Calculated properties

* MoPd5 [P-62m]: optB88-vdW DOS within ~0.2 eV of E$_F$ 0.998 states/eV per atom
* Pd$_4$NbTa [Cmmm, no. 65]: r²SCAN DOS within ~0.2 eV of E$_F$ 0.522 states/eV per atom
* In$_2$Co [Cmc2$_1$, no. 36], at 7.5 GPa: r2SCAN+SOC DOS within ~0.2 eV of E$_F$ 0.478 states/eV per atom
* Pd$_2$Pt$_5$Cd [I4/mmm, no. 139], applied [001]–[100] shear of +1.8%: r²SCAN DOS within ~0.2 eV of E$_F$ 1.107 states/eV per atom, shear stress τ 1.354 GPa
* IrFeMn$_4$Ta$_2$ [Pm, no. 6]: N12 (remark: not the ground state) DOS within ~0.2 eV of E$_F$ 1.175 states/eV per atom, electron spin polarization in an energy window around E$_F$ -9.59 %, maximum local spin moment 1.183 Bohr magnetons
* Cu$_4$Mg$_4$ScCa [P-1, no. 2]: PBEsol DOS within ~0.2 eV of E$_F$ 0.565 states/eV per atom
* PtFe5 [C2/m], no spin: PBEsol DOS within ~0.2 eV of E$_F$ 1.540 states/eV per atom, ΔE relative to the FM-initialized calculation 132.5 meV per Fe atom
* CScMo [P3m1, no. 156]: PBEsol DOS within ~0.2 eV of E$_F$ 0.670 states/eV per atom
* ZrNi2In5 [I4/mmm]: HSE06 DOS within ~0.2 eV of E$_F$ 0.275 states/eV per atom
* vanadium monoboride (VB) [I4$_1$/amd, no. 141], at 10 GPa: HSE06 DOS within ~0.2 eV of E$_F$ 0.226 states/eV per atom
* rocksalt indium(III) antimonide, at 1 GPa: rSCAN DOS within ~0.2 eV of E$_F$ 0.595 states/eV per atom, average v$_F$ 9.930 10⁵ m/s
* RuPd2NiSi4 [Pm]: r²SCAN DOS within ~0.2 eV of E$_F$ 0.215 states/eV per atom